Simulation summary

- Cs3AuCN2 (Pmmm): r2SCAN+rVV10 cell volume per atom 29.9 Å^3/atom
- Li2Sr2MgTl5 (P4/mbm): DFT (r2SCAN) enthalpy of formation -0.32 eV per atom